Calculations on a neutral H interstitial in Hf6NiSe2 [P31m] (27-atom cell, from the pure elements) with PBEsol yield a defect formation energy of -0.34 eV.
Calculations on S at the O position (SO) (site 1 of 4) in Mg7O8Zn [Pmmm] (1 of 16 replaced) with AM05 yield a calculated widest gap near the Fermi level of 3.248 eV and a calculated gap between filled and empty levels of 3.248 eV.
Calculations on CaNi2O5 [Pmmn] with r2SCAN yield a lattice constant a of 3.634 Å, a lattice constant b of 10.40 Å, a lattice constant c of 5.413 Å, a density of 3.855 g/cm³, a mean distance to the nearest neighbour of 1.798 Å and a shortest distance between two atoms of 1.475 Å.
With HSE06+D3(BJ), we obtain for NbS4Se4Sn2Ta [P-1] a volume of 22.0 Å³ per atom.
Calculations on a sheet of WMoS3Se [C2/m] (1 layer) with HSEsol yield a calculated smallest direct gap of 2.104 eV and a hole mass (harmonic mean over directions) of 0.439 m_e.
Calculations on Al2As5B2Ga [R3m] with r2SCAN yield a mean electron mass of 0.23 electron masses.
Calculations on a neutral Nb-site vacancy (VNb) (17-fold site) in BGe3Nb5 [P6_3/mcm] (36-atom supercell, elemental reference states) with PBEsol yield a defect formation energy of 2.91 eV.
Calculations on a thin (100)-oriented layer of gadolinium orthovanadate (ca. 7 Å thick, outermost oxygen exchanged for selenium) with EV93 yield a largest spin moment on one atom of 6.751 μB.
With PBEsol, we obtain for CoNi2Cu [R-3m] an energy of formation of 0.01 eV per atom.
With HISS, we obtain for the (11-20) surface of In2Al2BAs5 [R3m] (6.0 Å film) a calculated band gap of 0.84 eV.
Calculations on a neutral N interstitial in Ta6NbN7 [Amm2] (28-atom cell) with HSE06 yield a density of states within about 0.4 eV of the Fermi level of 0.121 states/eV per atom.
With PBEsol, we obtain for a neutral Ta-on-Cu antisite (TaCu) in Cu4Ge4Ta5 [P-1] (26-atom supercell, elemental reference states) (remark: doubtful: it relaxed to a cell whose proportions differ from the given one's by over 8%) a defect formation energy of 1.49 eV.
Calculations on Sb at the Ge position (SbGe) in GeMnO5Y [P-1] (1 of 4 replaced) with PBEsol yield a net spin moment of the cell of 1 μB and a largest spin moment on one atom of 3.960 μB.
With rSCAN, we obtain for Ag3Cl4Li [I-42m] a mean electron mass of 0.40 electron masses.
Calculations on Rh at the Ti position (RhTi) in L12 Ir3Ti (1 of 8 replaced) with r2SCAN yield a density of states within about 0.4 eV of the Fermi level of 0.702 states/eV per atom.
With BEEF-vdW, we obtain for Cu10I2Sn5Te13 [P1] (two widely spaced dopants) (remark: doubtful: the average over energy may be far from the value at the Fermi level itself, and can even change the other way) a density of states within about 0.4 eV of the Fermi level of 0.336 states/eV per atom.
With PBEsol, we obtain for Ge at the N position (GeN) (next to 3 Zr) in N8Si3Zr3 [R3] (1 of 16 replaced) a net spin moment of the cell of 0.969 μB and a largest spin moment on one atom of 0.096 μB.
Calculations on a neutral O interstitial in BaPbOsO6 [P312] (27-atom cell) with DD-PBE0 yield a calculated widest gap near the Fermi level of 0.949 eV and a calculated gap between filled and empty levels of 0.949 eV.
Calculations on the (10-10) surface of Ni3In2 [P63/mmc] (9.0 Å film) with r2SCAN+rVV10 yield a density of states within about 0.2 eV of the Fermi level of 0.605 states/eV per atom.
Calculations on the (1 0 0) facet of B5N4P [I-4] (film 9.0 angstroms in thickness) with r2SCAN+D4 yield an ionization potential of 5.35 eV.
With LDA, we obtain for a neutral Y-on-Co antisite (YCo) in Co4NaO8Y [F-43m] (28-atom supercell, elemental reference states) (remark: doubtful: it includes the strain energy of another functional's geometry) a defect formation energy of -5.85 eV.
Calculations on Bi at the Sn position (BiSn) (site 1 of 2) in S8Sn3Ti [C2/m] (1 of 6 replaced) with rVV10 (remark: doubtful: it relaxed to a cell whose proportions differ from the given one's by over 8%) yield a density of states within about 0.4 eV of the Fermi level of 0.270 states/eV per atom.
With r2SCAN, we obtain for CrS6Sb2 [C2/m] a calculated band gap of 0.00 eV.
With PBEsol, we obtain for Ag3Ga2Sr [P6/mmm] a density of states within about 0.4 eV of the Fermi level of 0.454 states/eV per atom.